Computed values

1. Y4Po3Te (space group Pm-3m): PET-MAD-S 1.6 (machine-learned potential) formation energy -1.2 eV/atom
2. CuCdGaS3 (space group Cm): DFT-PBEsol volume 20 Å³/atom
3. Cu2ZnGa2S5 (space group Cm), +1.2% biaxial strain parallel to (010): DFT-PBEsol volume 19 Å³/atom
4. Au5Ga3 (space group P4/mmm): PBEsol+D3 density of states within about 0.2 eV of the Fermi level 0.313 states/eV per atom